a-InGaZnO<sub>4</sub> (cooling rate 270 K/ps), O atom (neighbours Ga at 1.99 Å (which has 5 O), In at 2.07 Å (5 O), In at 2.07 Å (4 O); 3.12 Å from the defect) at an O vacancy holding one H (charge +1; as H on metal; the missing O was bonded to 2 In, 1 Ga and 1 Zn; nearest metals In at 2.0 Å, Zn at 2.2 Å, In at 2.8 Å, Ga at 3.3 Å and Ga at 3.5 Å) by DFT-r2SCAN (remark: such values missed their lab check; a learned potential made the glass; includes a lasting rearrangement of the glass) → ¹⁷O quadrupolar coupling constant C_Q 5.39 MHz, quadrupolar asymmetry parameter η<sub>Q</sub> 0.41
α-quartz SiO<sub>2</sub>, Sc<sub>Si</sub>, with the pure elements as reservoirs by DFT-HSE06 (remark: a hybrid suits this metal reservoir poorly; not checked against measurements) → formation energy (E<sub>F</sub> = E<sub>g</sub>/2) 0.36 eV, q minimizing the formation energy E<sub>f</sub>(q) at E<sub>F</sub> = E<sub>g</sub>/2 above the VBM -1 e, formation energy (charge 0, Fermi level at VBM) 2.79 eV, formation energy (charge -1, Fermi level at VBM) 4.27 eV
surface reaction CH<sub>3</sub>OH(ads) → CH<sub>3</sub>O(ads) + H(ads) on Ru(0001) precovered with 1.3 ethylcyclopentadienyl groups per nm², 1.59 nm² cell by rev-vdW-DF2 (remark: this method missed its lab check on clean surfaces' barriers) → intrinsic activation energy of the surface step, from the adsorbed reactant 0.54 eV, activation energy of the reverse reaction from the separately adsorbed products 1.17 eV
OH-terminated amorphous HfO<sub>2</sub> (6.7 OH nm⁻²), reaction Hf(NMe2)4 → HfC8H24N4(H)* (in which the surface's O-H bond parts, with what it took from the surface in brackets; Hf(NMe2)4 = tetrakis(dimethylamido)hafnium) at a full inhibitor layer of trimethoxy(propyl)silane (bound by Si(nPr)(OMe)3 + H* → SiC5H13O2* + CH4O; 2.5 per nm²), less one molecule per cell,, 1.19 nm² cell by rev-vdW-DF2//r2SCAN+rVV10 (remark: not checked against measurements; one patch of a glass that a learned potential made) → E<sub>TS</sub> relative to the separated reactants -0.20 eV, ΔE‡ (from the adsorbed state) 0.59 eV, inhibitor-induced shift in transition-state energy (inhibited minus uninhibited surface, each at its best site) 1.67 eV, ΔE<sub>rxn</sub> (separated reactants → adsorbed products) -0.65 eV
H-terminated Si(001)-(2×1) under +3.0% in-plane strain, reaction Si2H6(g) + H* → SiH3* + SiH4(g) (exchange with a surface group; the molecule's Si atom gives one of its own H atoms to the leaving group, and takes the surface's) at a surface Si atom, 2.51 nm² cell by HSE06-D3(BJ)//r2SCAN+rVV10 (remark: not checked against measurements) → adsorption energy before reaction, E(adsorbed) − E(separated) -0.55 eV, E(separated products) − E(separated reactants) -0.39 eV, E(adsorbed products) − E(separated reactants), before desorption -0.70 eV, energy required to desorb the gaseous product 0.32 eV
pristine Mo(110), surface Mo atom (bonded to 10 Mo, and to Br and Hf of the adsorbate; level with the adsorbate-free surface's top heavy atom; one of 4 alike) beside intact adsorbed HfBr4, coverage 0.89 per nm² by r2SCAN on r2SCAN+rVV10 geometries (remark: partly dissociated, with a bond stretched by over 18%) → atoms-in-molecules (AIM) charge on Mo in the ground state -0.02 e, final-state Bader charge of Mo, including the core-hole charge -0.47 e, range of initial-state Mo 3d5/2 core-level shifts among like atoms (max − min) 0.31 eV
alpha-Al2O3 (R-3c), Ga on Al's site, net spin 1 μB at charge +1 and 0 μB at charge 0 by HISS → mass-weighted lattice relaxation ΔQ between the +1 and 0 charge states 2.05 amu^½ Å, largest shift in atomic position between the relaxed +1 and 0 charge states 0.19 Å